Simulation summary

compound	symmetry	method	shear modulus [GPa]	Young's modulus [GPa]	Poisson ratio	density [g/cm³]	hydrostatic bulk modulus [GPa]	universal anisotropy index
Y2Cu2Bi	P4/mbm	r2SCAN	39.3	100	0.28	7.77	75.6	0.00
CuMnCrO4	Imma	r2SCAN+U	66.5	177	0.33	5.40	176	0.36
VFeP	Pnma, orthorhombic	r2SCAN	138	345	0.25	6.77	225	0.29
Fe₂Ga₃	P3̄m1, trigonal	r2SCAN	60.0	152	0.27	7.24	108	0.85